First-principles data

| compound | system | theory | result |
|---|---|---|---|
| gaseous MgH(NH2)⁺ | doublet, cation of: amidohydridomagnesium | ωB97X-D3(BJ) | ZPE correction 0.767 eV; lowest harmonic vibrational frequency 193 cm-1; highest harmonic frequency 3517 cm-1 |
| gaseous GeH2(SMe2) | name: (dimethyl sulfide)dihydridogermanium | ωB97X-D3(BJ) | ZPE correction 2.511 eV |
| gaseous TiMeF3 | name: trifluoro(methyl)titanium | ωB97X-D3(BJ) | ZPE correction 1.148 eV; lowest harmonic vibrational frequency 124 cm-1; highest harmonic frequency 3151 cm-1 |
| gaseous AuCl(PH3)⁺ | doublet, cation of: chloro(phosphine)gold | ωB97X-D3(BJ) | ZPE correction 0.768 eV; highest harmonic frequency 2566 cm-1 |